Computed values

1. TiAg2In [P4mm]: PBEsol resistivity times mean free path, ρλ (mean over directions) 11.24 10⁻¹⁶ Ω m², resistivity times mean free path, ρλ (in the basal plane) 10.42 10⁻¹⁶ Ω m², resistivity times mean free path, ρλ (along c) 13.32 10⁻¹⁶ Ω m², Poisson's ratio (Hill average) 0.349, longitudinal speed of sound in a polycrystal 4.252 km/s, transverse speed of sound in a polycrystal 2.047 km/s
2. Cu₃Ir [I4/mmm]: PBEsol resistivity times mean free path, ρλ (mean over directions) 12.63 10⁻¹⁶ Ω m², resistivity times mean free path, ρλ (in the basal plane) 10.50 10⁻¹⁶ Ω m², resistivity times mean free path, ρλ (along c) 21.24 10⁻¹⁶ Ω m², Poisson's ratio (Hill average) 0.367, longitudinal speed of sound in a polycrystal 4.778 km/s, transverse speed of sound in a polycrystal 2.188 km/s
3. ZrCoSi2 [R-3m]: PBEsol resistivity times mean free path, ρλ (mean over directions) 10.92 10⁻¹⁶ Ω m², resistivity times mean free path, ρλ (in the basal plane) 9.226 10⁻¹⁶ Ω m², resistivity times mean free path, ρλ (along c) 17.26 10⁻¹⁶ Ω m², Poisson's ratio (Hill average) 0.262, longitudinal speed of sound in a polycrystal 7.141 km/s, transverse speed of sound in a polycrystal 4.054 km/s
4. Ir₃Si [P4/mmm]: PBEsol resistivity times mean free path, ρλ (mean over directions) 5.361 10⁻¹⁶ Ω m², resistivity times mean free path, ρλ (in the basal plane) 5.221 10⁻¹⁶ Ω m², resistivity times mean free path, ρλ (along c) 5.665 10⁻¹⁶ Ω m², Poisson's ratio (Hill average) 0.338, longitudinal speed of sound in a polycrystal 5.140 km/s, transverse speed of sound in a polycrystal 2.543 km/s
5. MgZr₂Au [P4mm]: PBEsol resistivity times mean free path, ρλ (mean over directions) 17.65 10⁻¹⁶ Ω m², resistivity times mean free path, ρλ (in the basal plane) 17.98 10⁻¹⁶ Ω m², resistivity times mean free path, ρλ (along c) 17.02 10⁻¹⁶ Ω m², Poisson's ratio (Hill average) 0.305, longitudinal speed of sound in a polycrystal 4.045 km/s, transverse speed of sound in a polycrystal 2.144 km/s
6. Hf2CuIn [P4/mmm]: PBEsol resistivity times mean free path, ρλ (mean over directions) 15.29 10⁻¹⁶ Ω m², resistivity times mean free path, ρλ (in the basal plane) 12.67 10⁻¹⁶ Ω m², resistivity times mean free path, ρλ (along c) 26.07 10⁻¹⁶ Ω m², Poisson's ratio (Hill average) 0.338, longitudinal speed of sound in a polycrystal 3.875 km/s, transverse speed of sound in a polycrystal 1.919 km/s
7. TiPtCu [P6̄m2]: PBEsol resistivity times mean free path, ρλ (mean over directions) 6.405 10⁻¹⁶ Ω m², resistivity times mean free path, ρλ (in the basal plane) 8.008 10⁻¹⁶ Ω m², resistivity times mean free path, ρλ (along c) 4.573 10⁻¹⁶ Ω m², Poisson's ratio (Hill average) 0.407, longitudinal speed of sound in a polycrystal 4.563 km/s, transverse speed of sound in a polycrystal 1.804 km/s
8. Hf₂MoAg [P4/mmm]: PBEsol resistivity times mean free path, ρλ (mean over directions) 10.16 10⁻¹⁶ Ω m², resistivity times mean free path, ρλ (in the basal plane) 10.34 10⁻¹⁶ Ω m², resistivity times mean free path, ρλ (along c) 9.819 10⁻¹⁶ Ω m², Poisson's ratio (Hill average) 0.338, longitudinal speed of sound in a polycrystal 4.084 km/s, transverse speed of sound in a polycrystal 2.019 km/s